With r²SCAN+U, we obtain for monoclinic LaCuMgFeO<sub>6</sub> [Pc, #7] a mean Bader basin volume (La) of 16.9 Å³, a mean Bader basin volume (Cu) of 8.6 Å³, a mean Bader basin volume (Mg) of 5.2 Å³, a mean Bader basin volume (Fe) of 6.8 Å³ and a mean Bader basin volume (O) of 12.3 Å³.